Computed values

We ran r²SCAN on Al11 Mn6 Tl1 (#2) (large pair separation) (remark: not the ground state) and found that its shortest distance between the two Tl atoms is 4.587 Å.